Computed values

- cubic AlNiSi (No. 216): PBEsol electrical resistivity at 300 K 6.5 micro-ohm cm
- tetragonal B2N3Ni2Sm3 (No. 139): r²SCAN electrical resistivity at 300 K 34.8 micro-ohm cm
- hexagonal K7LiTe (No. 187): PBEsol electrical resistivity at 300 K 12.3 micro-ohm cm
- Ti3Nb2C3N2 (R-3m): r²SCAN electrical resistivity at 300 K 22.8 micro-ohm cm
- monoclinic GaPd8Pt2 (No. 12): r²SCAN electrical resistivity at 300 K 23.3 micro-ohm cm
- hexagonal B6NbScTi (No. 183): r²SCAN electrical resistivity at 300 K 14.1 micro-ohm cm
- ZrB2 (I41/amd): r²SCAN electrical resistivity at 300 K 6.2 micro-ohm cm [experiment: ZrB2 (P6/mmm): resistivity = 9.2 μΩ cm (298 K)]
- monoclinic BC2Pr2 (No. 12): r²SCAN electrical resistivity at 300 K 25.3 micro-ohm cm
- ErGa6 (P4/nbm): r²SCAN electrical resistivity at 300 K 25.3 micro-ohm cm
- Ca2Pd6Al (Fm-3m): r²SCAN electrical resistivity at 300 K 8.7 micro-ohm cm
- Ru4RhPdAg6Zn3Ge2Si (P4mm): PBEsol electrical resistivity at 300 K 9.7 micro-ohm cm
- hexagonal BeCZr (No. 194): PBEsol electrical resistivity at 300 K 6.8 micro-ohm cm
- γ-MoC (P-6m2): PBEsol electrical resistivity at 300 K 7.6 micro-ohm cm [experiment: MoC (fcc, Fm-3m): resistivity = 49 μΩ cm]
- hexagonal NZr (No. 194): r²SCAN electrical resistivity at 300 K 18.1 micro-ohm cm [experiment: NZr (fcc, Fm-3m): resistivity = 21 μΩ cm]
- hexagonal B4HoNb (No. 191): PBEsol electrical resistivity at 300 K 7.7 micro-ohm cm
- trigonal Nb2Zr (No. 164): r²SCAN electrical resistivity at 300 K 68.3 micro-ohm cm